Computed values

formula	case	method	remark	result
amorphous Ga-Zn-O with Ga:Zn = 1:5	Zn atom (bonded to 4 O at 1.90 to 2.06 Å) (the lower in coupling of 2 such), melt-quench model no. 1, without defects	LAK on r²SCAN geometries	such values missed their lab check; a learned potential made the glass	⁶⁷Zn C_Q -24.7 MHz
amorphous indium gallium zinc oxide with an atomic ratio of In:Ga:Zn = 3:1:2	Zn atom (bonded to 5 O at 1.94 to 2.48 Å), melt-quench model no. 4, without defects	r²SCAN with semicore states	such values missed their lab check; a learned potential made the glass	⁶⁷Zn C_Q -24.9 MHz
amorphous indium gallium zinc oxide with an atomic ratio of In:Ga:Zn = 5:1:6	Zn atom (bonded to 4 O at 1.95 to 2.10 Å), melt-quench model no. 2, without defects	r²SCAN with semicore states	such values missed their lab check; a learned potential made the glass	⁶⁷Zn C_Q -23.2 MHz
amorphous phase of InGaZnO$_4$ (3 K/ps quench)	Zn atom (bonded to 4 O; to 5 O without the defect; 3.56 Å from the defect) at an O vacancy holding two H (charge +2; as one H on metal and a hydroxyl; the missing O was bonded to 2 In and 1 Ga; nearest metals Ga at 1.9 Å, In at 2.0 Å, In at 2.3 Å, Ga at 3.3 Å and Zn at 3.6 Å)	DFT-r2SCAN	such values missed their lab check; a learned potential made the glass	⁶⁷Zn C_Q -25.9 MHz; EFG asymmetry parameter η 0.60
amorphous Ga-Zn oxide (Ga:Zn = 1:2)	Zn atom (bonded to 4 O; 3.91 Å from the defect) at an O vacancy (charge +2; the missing O was bonded to 1 Ga and 2 Zn; nearest metals Zn at 2.5 Å, Zn at 2.5 Å, Ga at 2.9 Å, Ga at 3.1 Å and Ga at 3.4 Å)	HSE06 on r²SCAN geometries	such values missed their lab check; a learned potential made the glass; includes a lasting rearrangement of the glass	⁶⁷Zn C_Q 30.6 MHz
amorphous In-Zn oxide (In:Zn = 1:3)	Zn atom (bonded to 4 O; 3.98 Å from the defect) at an O vacancy (charge 0; the missing O was bonded to 1 In and 3 Zn; nearest metals In at 1.7 Å, Zn at 1.8 Å, Zn at 1.9 Å, Zn at 2.3 Å and Zn at 3.4 Å)	DFT-r2SCAN	such values missed their lab check; a learned potential made the glass	⁶⁷Zn C_Q 12.3 MHz; EFG asymmetry parameter η 0.67
amorphous indium gallium zinc oxide with an atomic ratio of In:Ga:Zn = 2:2:1	Zn atom (bonded to 4 O; 3.90 Å from the defect) at interstitial H (charge -1; as H on metal; nearest metals Zn at 1.7 Å, Ga at 1.7 Å, Ga at 3.1 Å, Ga at 3.4 Å and Zn at 3.5 Å)	DFT-r2SCAN	such values missed their lab check; a learned potential made the glass; usually not the lowest form at this charge	⁶⁷Zn C_Q -40.6 MHz; EFG asymmetry parameter η 0.59
amorphous indium gallium zinc oxide with an atomic ratio of In:Ga:Zn = 2:1:1	Zn atom (bonded to 5 O; 3.67 Å from the defect) at interstitial H (charge -1; as H on metal; nearest metals In at 1.8 Å, In at 1.9 Å, Ga at 2.8 Å, In at 3.4 Å and Ga at 3.5 Å)	HSE06 on r²SCAN geometries	such values missed their lab check; a learned potential made the glass; usually not the lowest form at this charge	⁶⁷Zn C_Q -40.1 MHz
amorphous Ga-Zn-O with Ga:Zn = 2:1	Zn atom (bonded to 5 O; 3.19 Å from the defect) at an O vacancy (charge 0; the missing O was bonded to 3 Ga; nearest metals Ga at 1.4 Å, Ga at 1.6 Å, Ga at 2.3 Å, Zn at 3.2 Å and Ga at 3.3 Å)	DFT-r2SCAN	such values missed their lab check; a learned potential made the glass	⁶⁷Zn C_Q -21.4 MHz; EFG asymmetry parameter η 0.32
amorphous In-Zn-O with In:Zn = 1:2	Zn atom (bonded to 4 O; 3.54 Å from the defect) at an O vacancy holding two H (charge +2; as one H on metal and a hydroxyl; the missing O was bonded to 2 In and 2 Zn; nearest metals Zn at 1.9 Å, In at 2.0 Å, In at 2.3 Å, Zn at 3.0 Å and Zn at 3.5 Å)	LAK on r²SCAN geometries	such values missed their lab check; a learned potential made the glass	⁶⁷Zn C_Q -12.6 MHz
amorphous indium gallium zinc oxide with an atomic ratio of In:Ga:Zn = 4:2:3	Zn atom (bonded to 4 O at 1.87 to 2.03 Å), melt-quench model no. 3, without defects	LAK on r²SCAN geometries	such values missed their lab check; a learned potential made the glass	⁶⁷Zn C_Q -17.4 MHz
amorphous In-Ga-Zn oxide (In:Ga:Zn = 1:3:6)	Zn atom (bonded to 5 O; 3.84 Å from the defect) at an O vacancy (charge 0; the missing O was bonded to 4 Zn; nearest metals Zn at 1.6 Å, Zn at 1.7 Å, Zn at 1.8 Å, Zn at 1.9 Å and Zn at 2.7 Å)	DFT-r2SCAN	such values missed their lab check; a learned potential made the glass	⁶⁷Zn C_Q -22.8 MHz; EFG asymmetry parameter η 0.10
amorphous In-Ga-Zn oxide (In:Ga:Zn = 3:2:1)	Zn atom (bonded to 5 O; 3.82 Å from the defect) at an O vacancy (charge +2; the missing O was bonded to 3 In and 1 Ga; nearest metals In at 2.1 Å, In at 2.5 Å, In at 2.5 Å, Ga at 2.8 Å and Ga at 3.7 Å)	DFT-r2SCAN	such values missed their lab check; a learned potential made the glass	⁶⁷Zn C_Q -19.3 MHz; EFG asymmetry parameter η 0.84
amorphous In-Ga-Zn oxide (In:Ga:Zn = 1:1:2)	Zn atom (bonded to 3 O; to 4 O without the defect; 2.50 Å from the defect) at an O vacancy holding one H (charge +1; as H on metal; the missing O was bonded to 1 In and 3 Zn; nearest metals Zn at 1.8 Å, In at 2.1 Å, Zn at 2.3 Å, Zn at 2.5 Å and Zn at 3.6 Å)	HSE06 on r²SCAN geometries	such values missed their lab check; a learned potential made the glass	⁶⁷Zn C_Q 48.6 MHz
amorphous indium gallium zinc oxide with an atomic ratio of In:Ga:Zn = 2:1:2	Zn atom (neighbours O at 1.94, 1.95 and 2.08 Å; H at 1.70 Å; nearest metal Zn at 2.75 Å; 1.7 Å from the defect) at interstitial H (charge -1; as H on metal; nearest metals Zn at 1.7 Å, In at 1.8 Å, In at 2.4 Å, In at 3.1 Å and Zn at 3.6 Å)	DFT-r2SCAN	such values missed their lab check; a learned potential made the glass; usually not the lowest form at this charge	⁶⁷Zn C_Q -21.8 MHz; EFG asymmetry parameter η 0.66
amorphous Ga-Zn-O with Ga:Zn = 1:1	Zn atom (bonded to 4 O; 3.27 Å from the defect) at interstitial H (charge -1; as H on metal; nearest metals Zn at 1.6 Å, Zn at 1.9 Å, Ga at 2.2 Å, Ga at 3.0 Å and Ga at 3.1 Å)	DFT-r2SCAN	such values missed their lab check; a learned potential made the glass; usually not the lowest form at this charge	⁶⁷Zn C_Q 10.2 MHz; EFG asymmetry parameter η 0.23